Simulation summary

* IrO2/o-Hf0.5Zr0.5O2/IrO2 stack in short circuit ((001)-oriented Pca2_1 film, O-terminated (100) electrodes), 8 cation planes thick, ordered alloy, rutile IrO2 strained to fit the film, abrupt single-domain model, polarization counted from cubic fluorite, polarized from bottom to top, with one O vacancy in the outermost layer at the top interface, one per 79 Å², neutral cell: r2SCAN+rVV10 (remark: not checked against measurements; the film became distorted at an interface) d(vacancy–nearest O) after relaxation 2.48 Å, d(vacancy–nearest Ir) after relaxation 1.41 Å, d(vacancy–nearest Hf) after relaxation 1.76 Å
* a shorted capacitor of wurtzite AlN (0001) between O-ended IrO2(101) electrodes, 8 cation planes thick, rutile IrO2 strained to fit the film, single domain, polarized from bottom to top, with one N moved from the film's outermost layer into the electrode at the top interface, one per 50 Å², neutral cell: r2SCAN+rVV10 (remark: not checked against measurements; an electrode reconstructed; the vacancy moved or changed its form; the defect is spread over several sites) d(vacancy–nearest O) after relaxation 0.51 Å, d(vacancy–nearest N) after relaxation 2.98 Å, d(vacancy–nearest Al) after relaxation 1.91 Å, distance from the moved N to the nearest O (after relaxation) 2.41 Å, distance from the moved N to the nearest Ir (after relaxation) 1.84 Å